HSE06 gives Rb₂CuSbSe₄ [I4̄] a theoretical smallest direct gap of 1.52 eV, a theoretical band gap including spin-orbit coupling of 1.51 eV, a mass per unit volume of 4.32 g cm⁻³ and a decomposition energy (negative if stable) of 9 meV per atom.
HSE06 predicts that AgBi2TaO4(TeO3)2 [P-1] has an enthalpy of formation of -1.36 eV per atom.